DFT results

SevenNet-0 (machine-learned potential) run on CoNiAlSi2 in Cm finished: energy per atom referenced to the P2/c atomic arrangement = 0.067 meV per atom
PET-OMAD-S (machine-learned potential) run on Se4 W1 Zn1 in Pnc2 finished: energy per atom referenced to the P2/c atomic arrangement = -1.102 meV per atom
PET-OMat-S (machine-learned potential) run on Hg1 In4 Te3 in Cmmm finished: energy per atom referenced to the P2/c atomic arrangement = 1.621 meV per atom
r²SCAN run on O4 Sc1 Ta1 in P2₁2₁2 finished: energy per atom referenced to the P2/c atomic arrangement = 41.65 meV per atom
PET-OMAD-S (machine-learned potential) run on ZnWO4 in Pnc2 finished: energy per atom referenced to the P2/c atomic arrangement = 63.58 meV per atom